First-principles data

Formula  System  Functional  Remark  Result
a-InGaZnO4 (low density, 4.75 g/cc)  O atom (bonded to 2 In and 1 Zn; 2.17 Å from the defect) at an O vacancy (charge +2; the missing O was bonded to 3 In and 1 Ga; nearest metals In at 2.0 Å, Ga at 2.2 Å, In at 2.4 Å, In at 2.8 Å and Zn at 3.5 Å)  HSE06 on r2SCAN geometries  such values missed their lab check; a learned potential made the glass  ¹⁷O NMR quadrupolar coupling parameter C_Q 4.97 MHz
amorphous indium gallium zinc oxide with an atomic ratio of In:Ga:Zn = 1:3:6  O atom (bonded to 4 Zn at 1.94 to 2.05 Å), quenched structure 3, no defects  LAK on r2SCAN geometries  such values missed their lab check; a learned potential made the glass  ¹⁷O NMR quadrupolar coupling parameter C_Q -2.64 MHz
amorphous indium gallium zinc oxide with an atomic ratio of In:Ga:Zn = 5:1:6  O atom (bonded to 1 In and 3 Zn; 2.99 Å from the defect) at an O vacancy holding one H (charge -1; as H on metal; the missing O was bonded to 1 In, 1 Ga and 2 Zn; nearest metals Zn at 2.0 Å, In at 2.1 Å, Zn at 2.3 Å, Ga at 2.4 Å and Zn at 2.9 Å)  LAK on r2SCAN geometries  such values missed their lab check; a learned potential made the glass; it may ionize in a larger cell; metals trap two of the electrons, and in HSE06 such forms are almost never as stable as charge +1  ¹⁷O NMR quadrupolar coupling parameter C_Q 3.70 MHz
amorphous ternary oxide containing indium and gallium in a mole ratio of 3 to 1  O atom (bonded to 2 In and 1 Ga; 3.30 Å from the defect) at an O vacancy (charge +2; the missing O was bonded to 2 In and 1 Ga; nearest metals In at 2.5 Å, In at 2.6 Å, Ga at 2.9 Å, Ga at 3.1 Å and In at 3.5 Å)  LAK on r2SCAN geometries  such values missed their lab check; a learned potential made the glass  ¹⁷O NMR quadrupolar coupling parameter C_Q 3.14 MHz
amorphous ternary oxide containing indium and gallium in a mole ratio of 1 to 1  O atom (bonded to 3 In and 1 Ga; 3.93 Å from the defect) at an O vacancy holding one H (charge -1; as H on metal; the missing O was bonded to 3 In; nearest metals In at 1.7 Å, In at 1.9 Å, In at 2.4 Å, Ga at 3.4 Å and In at 3.4 Å)  HSE06 on r2SCAN geometries  such values missed their lab check; a learned potential made the glass; metals trap two of the electrons, and in HSE06 such forms are almost never as stable as charge +1  ¹⁷O NMR quadrupolar coupling parameter C_Q -3.75 MHz
amorphous In-Ga-Zn oxide (In:Ga:Zn = 4:2:3)  O atom (bonded to 2 In and 2 Ga; to 2 In, 2 Ga and 1 Zn without the defect; 3.65 Å from the defect) at interstitial H (charge +1; as a hydroxyl; nearest metals Zn at 2.4 Å, Zn at 2.5 Å, Ga at 2.6 Å, In at 2.7 Å and In at 2.8 Å)  LAK on r2SCAN geometries  such values missed their lab check; a learned potential made the glass  ¹⁷O NMR quadrupolar coupling parameter C_Q -2.33 MHz
amorphous ternary oxide containing indium and zinc in a mole ratio of 1 to 2  O atom (bonded to 4 In; 3.11 Å from the defect) at interstitial H (charge -1; as a hydroxyl; nearest metals In at 2.6 Å, Zn at 2.7 Å, In at 2.8 Å, Zn at 2.8 Å and Zn at 2.9 Å)  r2SCAN meta-GGA  such values missed their lab check; a learned potential made the glass; metals trap two of the electrons, and in HSE06 such forms are almost never as stable as charge +1; includes a lasting rearrangement of the glass  ¹⁷O NMR quadrupolar coupling parameter C_Q -2.02 MHz; η (EFG) 0.03
amorphous indium gallium zinc oxide with an atomic ratio of In:Ga:Zn = 1:3:2  O atom (bonded to 3 In and 1 Ga at 1.92 to 2.47 Å), quenched structure 1, no defects  HSE06 on r2SCAN geometries  such values missed their lab check; a learned potential made the glass  ¹⁷O NMR quadrupolar coupling parameter C_Q 2.57 MHz
amorphous indium gallium zinc oxide with an atomic ratio of In:Ga:Zn = 4:1:1  O atom (bonded to 1 In, 1 Ga and 1 Zn at 1.84 to 2.05 Å), quenched structure 3, no defects  HSE06 on r2SCAN geometries  such values missed their lab check; a learned potential made the glass  ¹⁷O NMR quadrupolar coupling parameter C_Q 5.96 MHz
amorphous indium gallium zinc oxide with an atomic ratio of In:Ga:Zn = 3:1:2  O atom (bonded to 3 In and 1 Zn at 1.95 to 2.36 Å), quenched structure 4, no defects  r2SCAN meta-GGA  such values missed their lab check; a learned potential made the glass  ¹⁷O NMR quadrupolar coupling parameter C_Q 3.31 MHz; η (EFG) 0.52
amorphous In-Ga-Zn oxide (In:Ga:Zn = 1:1:2)  O atom (bonded to 4 In; 2.77 Å from the defect) at an O vacancy holding one H (charge +1; as H on metal; the missing O was bonded to 2 In and 2 Zn; nearest metals Zn at 1.8 Å, In at 2.1 Å, In at 2.3 Å, Zn at 2.5 Å and In at 3.1 Å)  r2SCAN meta-GGA  such values missed their lab check; a learned potential made the glass  ¹⁷O NMR quadrupolar coupling parameter C_Q 4.55 MHz; η (EFG) 0.73